PBE predicts that ErPtGe (space group Pnma) has a volumetric mass density of 12.49 g/cm³, a decomposition energy ΔE$_d$ (compound minus competing phases) of -139 meV per atom and a density of states at the Fermi level of 0.41 per eV per atom.
r2SCAN gives γ-MnP$_4$ a volumetric mass density of 4.10 g/cm³, a decomposition energy ΔE$_d$ (compound minus competing phases) of -71 meV per atom and an E$_{coh}$ per atom of 3.70 eV atom⁻¹. Experimentally, MnP4 (monoclinic, eight-layer stacking variant, C2/c) has a density of 4.09 g/cm³ (directly measured density).